Calculated properties

Chevrel-phase Mo6AgS8, ε_[1-100] = -0.75%, uniaxial
functional: GFN1-xTB (tight binding)
remark: doubtful: the cells may differ in a second way, such as a distortion that only some of them made, so their differences needn't come from the stated change
average DOS within approximately ±0.4 eV of the Fermi level: 0.681 states/eV per atom
energy relative to the unstrained structure: -2.874 meV atom⁻¹
stress along the uniaxial loading direction (positive for tension): 0.367 GPa

Al2 Te3 in #9
functional: PET-OMat-S+D3(BJ) (machine-learned potential)
volume per atom: 31.0 Å3/atom